Calculated properties

- Cl3 Ti1, Sn$_{Ti}$ defect in a sheet, 1 in every 8 substituted: PBE lattice constant a 6.290 Å, height between the outermost atoms 2.869 Å, mean distance from the doped site to its 6 nearest neighbours 2.762 Å, change in area per atom 5.124 %
- 1T-HfS$_{2}$ in P$\bar{3}$m1, 2D slab, N = 2 layers: PBE+D3(BJ) cleavage energy 0.41 J/m²
- orthorhombic B2 Co1 Fe1 in Amm2, (010) face, 4.3-Å-thick slab: SevenNet-0 (machine-learned potential) surface energy 2.61 J/m²
- InGaZnO4 in R3m, neutral In vacancy, 28-atom cell, from the pure elements: PBEsol formation energy 8.74 eV
- fluorite-type AuIn$_{2}$, (110) face, 4.7-Å-thick slab: PET-OMAD-S (machine-learned potential) surface energy 0.67 J/m²
- simple cubic Ge, (111) face, 4.6-Å-thick slab: r2SCAN (remark: doubtful) density of states within about 0.2 eV of the Fermi level 0.404 states/eV per atom
- YSc2In2N5 in Imm2, O substituting for N (site 1 of 5), 1 in 15: r2SCAN+D3(BJ)-ATM (remark: doubtful: it includes the strain energy of another functional's geometry) substitution energy -2.30 eV
- trigonal ordered Hg$_{0.5}$Zn$_{0.5}$Se in P3m1, Cd$_{Zn}$ defect (site 2 of 2), 1 in every 8 substituted: PBE computed gap between filled and empty levels 0.000 eV